P-4m2 phase of Si3Ge with bismuth substituted for 3.12% of its germanium atoms (3.8×10²⁰ dopants per cm³), ordered-alloy model without spin-orbit coupling, periodic arrangement of neutral dopant atoms, undoped bulk r2SCAN cell dimensions / r²SCAN (remark: not checked against measurements) / separation above the conduction band edge of the valley at 0.33 of the way from Γ to Z, undoped host: 0.189 eV / Δ(E_valley − E_CBM) on doping for the conduction valley at fraction 0.33 from Γ toward Z: 0.084 eV